Simulation summary

[r²SCAN ΔSCF] InGaZnO4 (P2/m), interstitial H next to interstitial O, Ga and Zn ordered in rows, charge +1, on the O site with 1 Ga at 1.94 Å and 3 In at 2.21 to 2.23 Å, atom: O with 1 H at 0.99 Å, 2 Ga at 2.00 to 2.02 Å, 1 Zn at 2.16 Å and 1 O at 2.57 Å, 1.0 Å from the defect (remark: such values missed their lab check): ΔE_B(O 1s) relative to the same site in the perfect lattice = 2.27 eV, O 1s binding energy minus its site-averaged value in the defect-free lattice = 2.53 eV, initial-state contribution to the O 1s core-level shift relative to the same site in the perfect crystal = 1.80 eV, final-state relaxation contribution to the O 1s BE shift from the perfect-lattice value at the same site = 0.47 eV